GW (G₀W₀@HSE06) predicts that rhombohedral Cs$_{3}$Rb$_{2}$CuBiSb [R3m] has a computed smallest direct gap of 1.935 eV.